## As1 Ga1 O4(011) slab (C222₁, no. 20), terminated by a half-occupied layer of O, with O beneath, from the bulk band edges
r2SCAN results
EA: 5.4 eV

## sillimanite (Al₂SiO₅) (Pnma, no. 62), point defect Va_Al, Wyck. 4a, frac. coords. 0 0 0
HSE06 results
ε(3-/2-) − E_v: 3.03 eV
E_c − ε(3-/2-): 4.04 eV

## Al2 Ca5 P6 (Pbam, no. 55), point defect Ge_P, 4h position, fractional coordinates 0.01, 0.41, 0.5
r²SCAN with HSE06 band edges results
emission FWHM at room temperature for hole capture in charge state -1: 0.27 eV

## CrB-type ZrAl(010) slab, Zr-terminated, with Al beneath
r2SCAN results
isotropic surface stress f (tensile positive): 0.3 N/m